r2SCAN run on MgHfF6 in R-3 finished: static relative permittivity = 5.2
PBEsol run on Li2KP in Pmmn (remark: doubtful) finished: static relative permittivity = 11.2
PBEsol run on scheelite-type hafnium germanate finished: static relative permittivity = 17.8
PBEsol run on Mg2SiGeO6 in C2/m finished: static relative permittivity = 16.6
PBEsol run on IrSrCsH6 in F-43m finished: static relative permittivity = 13.2
PBEsol run on Ga3InS4 in Pm finished: static relative permittivity = 14.7
r2SCAN run on calcium orthogermanate (Ca2GeO4) in Ama2 finished: static relative permittivity = 14.5
r2SCAN run on two-layer pseudowollastonite (calcium metasilicate), uniaxial strain ε = +2.4% along [001] finished: static relative permittivity = 9.4; vs expt.: unstrained CaSiO3 (α, C2/c): static permittivity 6.82 (ceramic, microwave frequency)
PBEsol run on ZnMg3Cd2S6 in P1 finished: static relative permittivity = 7.9
r2SCAN run on PbRhTiLi in F-43m, uniaxial strain ε = +1% along [001] finished: static relative permittivity = 35.2
r2SCAN run on SrB2O4 in Cccm, on the lattice of CaB2O4 finished: static relative permittivity = 6.7
PBEsol run on Zn3BeS4 in P-43m, uniaxial strain ε = +1.6% along [001] finished: static relative permittivity = 8.7
PBEsol run on Al3InZn2O8 in R-3m finished: static relative permittivity = 10.2
PBEsol run on tellurium dioxide (TeO2) in Fdd2, +2% (001) biaxial strain finished: static relative permittivity = 21.1; vs expt.: unstrained TeO2 (P41212): static permittivity 23.4 (single crystal, 298 K)
LDA run on RhLiAgNaH6 in P3m1 finished: static relative permittivity = 8.1
N12 run on ZnMgLi2H6 in R3, at 3 GPa finished: static relative permittivity = 13.4
r2SCAN run on Y2GeO5 in Cmc21, -1% biaxial strain in the (001) plane finished: static relative permittivity = 13.3
r2SCAN run on AlScCu2Se4 in I-42m, +1.5% biaxial (001) strain at constant perpendicular cell length finished: static relative permittivity = 10.1
PBEsol run on Zn2GeSe4 in I-42m finished: static relative permittivity = 10.7
r2SCAN run on Bi2RbNaO4 in C2 finished: static relative permittivity = 10.3
PBEsol run on ZnHgBe2S4 in Cm finished: static relative permittivity = 10.6
PBEsol run on AlGa3Mg2O8 in R3m finished: static relative permittivity = 10.4
PBEsol run on CsBrF2 in R-3m, +0.75% biaxial strain in the (0001) plane finished: static relative permittivity = 8.2
PBEsol run on HfRb2Br4I2 in C2/m finished: static relative permittivity = 8.2
r²SCAN+D3(BJ) run on Sc2AsPSe8 in P1 (remark: doubtful) finished: static relative permittivity = 25.1
PBEsol run on SiGe3S4Se4 in P1 finished: static relative permittivity = 9.9
PBEsol run on SnIn2CdO6 in R-3 (remark: doubtful) finished: static relative permittivity = 12.8
r2SCAN run on Cs6Te2SeS in P3, constrained to the Fr6Te2SeS lattice finished: static relative permittivity = 8.1
r2SCAN run on Li4ZrS4 in I-42m finished: static relative permittivity = 6.8
r2SCAN run on thortveitite-type scandium disilicate, ε = +1% along [001], all other strain components zero finished: static relative permittivity = 9.9
PBEsol run on β-tellurium trioxide, -4.5% (11-20) biaxial strain finished: static relative permittivity = 14.2
r²SCAN+D3(BJ) run on CdSnO3 in P21/m, -2.25% uniaxial strain along [010] finished: static relative permittivity = 9.2